At the r²SCAN+rVV10 level, the band of the O-H stretch of weakly hydrogen-bonded OH bonded to Si and Zr (one mode per cell) at the reacting site after the step Zr-O-H* + HfCl4 → Zr-O-HfCl3* + HCl (earlier: ZrCl4 binds at O-H and loses Cl as HCl, then H2O replaces the grafted group's Cl with OH, releasing HCl (three times)) on hydroxylated (101) face of α-cristobalite SiO2 with 4.9 OH nm⁻² present as single silanols (lateral cell size 1.6 nm²) (remark: the product may have lower forms) shows a mean length of the bonds involved in the stretch of 0.977 Å, a Cartesian IFC between the bonded atoms in the bond direction of 43.5 eV/Å² and a H-bond contact distance between H and O of 2.31 Å.
At the r²SCAN+rVV10 level, the band of the Mo-Cl stretch of Cl bonded to Mo (mixed with the skeletal bend at Hf bonded to N and six O; one mode per cell) at the reacting site after the step N-H* + MoO2Cl2 → N-MoO2Cl* + HCl on aminated monoclinic HfO2(001), with 3.8 bridging NH2 and 3.8 bridging OH per nm² (1.1 nm² cell) (remark: the product may have lower forms) shows a mean length of the bonds involved in the stretch of 2.360 Å and a Cartesian IFC between the bonded atoms in the bond direction of 7.5 eV/Å².
According to r²SCAN+rVV10, the band of the symmetric N-C stretch of CH3 bonded to N (one mode per cell) at the reacting site before the step NMe2* + H* → HNMe2 (earlier: HNMe2 dissociates at a bond to H) on bare Mo(110) (1.1 nm² cell) has a mean length of the bonds involved in the stretch of 1.469 Å and a Cartesian IFC between the bonded atoms in the bond direction of 17.6 eV/Å².
At the r²SCAN+rVV10 level, the band of the antisymmetric N-H stretch of hydrogen-bonded NH2 bonded to Si (one mode per cell) at the reacting site after the step N-H* + HfCl4 → N-HfCl3* + HCl on amorphous Si3N4 with 4.3 NH2/nm² and 4.3 NH/nm² (lateral cell size 1.2 nm²) (remark: one small patch, and a learned potential made the glass; the product may have lower forms) shows a mean length of the bonds involved in the stretch of 1.007 Å, a Cartesian IFC between the bonded atoms in the bond direction of 42.7 eV/Å² and a H-bond contact distance between H and N of 2.19 Å.
At the r²SCAN+rVV10 level, the band of the Ga-O stretch of O bonded to Ga, Hf, In and Zn (mixed with the Zn-O stretch of O bonded to Ga, Hf, In and Zn; one mode per cell) at the reacting site after the step O-HfCl3* + H2O → O-HfCl2(OH)* + HCl (earlier: HfCl4 binds at O-H and loses Cl as HCl) on a-InGaZnO4 terminated by OH at an areal density of 6.9 nm⁻² (lateral cell size 1.2 nm²) (remark: one small patch, and a learned potential made the glass; other bonds also changed, which the equation doesn't show; the product may have lower forms) shows a mean length of the bonds involved in the stretch of 1.947 Å, a Cartesian IFC between the bonded atoms in the bond direction of 6.4 eV/Å² and an assigned motion's contribution to the vibrational band of 47 %.
According to rev-vdW-DF2, the band of the symmetric C-H stretch of CH3 bonded to Si (3 modes per cell) at the reacting site after the step S-H* + SiMe3(NMe2) → S-SiMe3* + HNMe2 on zinc-blende ZnS(110) with 1 ML of H2S (one per surface Zn), one-third dissociated into SH and H (lateral cell size 1.2 nm²) (remark: the product may have lower forms) has a mean length of the bonds involved in the stretch of 1.103 Å.
According to r²SCAN+rVV10, the band of the W-C stretch of C bonded to O, Ru and W (mixed with the skeletal bend at C bonded to O and W; skeletal bend at W bonded to four C and four Ru; 2 modes per cell) at the reacting site after the step W(CO)5* → W(CO)4* + CO* (earlier: W(CO)6 dissociates at its bond to CO) on bare (0001)-oriented Ru (lateral cell size 1.0 nm²) (remark: the product may have lower forms) has a mean length of the bonds involved in the stretch of 2.005 Å, a Cartesian IFC between the bonded atoms in the bond direction of 12.3 eV/Å² and an assigned motion's contribution to the vibrational band of 23 %.
According to r²SCAN+rVV10, the band of the Si-N stretch of NH2 bonded to Si (2 modes per cell) at the reacting site before the step N-H* + Hf(NEtMe)4 → N-Hf(NEtMe)3* + HNEtMe on Si(100)-(2×1), with one NH2 and one H on each dimer, and every NH2 on the same side of the row (1.2 nm² cell) has a mean length of the bonds involved in the stretch of 1.743 Å and a Cartesian IFC between the bonded atoms in the bond direction of 19.9 eV/Å².